{"compound": "YHf15Ge16", "space_group": "No. 8", "system": "yttrium dissolved at low concentration", "method": "r2SCAN", "heat of solution of the dopant [eV]": -1.53, "heat of solution of the dopant at saturation [eV]": 0.45, "change of volume by one atom of the dopant [Å³]": 7.8, "binding energy of the dopant with a vacancy [eV]": -0.06}
{"compound": "GdAg9Au17", "space_group": "No. 44", "system": "gadolinium dissolved at low concentration", "method": "r2SCAN", "remark": "with the Gd on Ag", "heat of solution of the dopant [eV]": -1.99, "heat of solution of the dopant at saturation [eV]": 0.76, "change of volume by one atom of the dopant [Å³]": 10.6, "binding energy of the dopant with a vacancy [eV]": 0.32}
{"compound": "Cu24Ge7Se", "space_group": "Imm2", "system": "dilute Se solute", "method": "PBEsol", "heat of solution of the dopant [eV]": 0.52, "heat of solution of the dopant at saturation [eV]": 0.95, "change of volume by one atom of the dopant [Å³]": 3.9, "binding energy of the dopant with a vacancy [eV]": 0.25}
{"compound": "Co16Si15As", "space_group": "No. 146", "system": "arsenic dissolved at low concentration", "method": "r2SCAN", "heat of solution of the dopant [eV]": 0.64, "heat of solution of the dopant at saturation [eV]": 1.05, "change of volume by one atom of the dopant [Å³]": 3.1, "binding energy of the dopant with a vacancy [eV]": 0.34}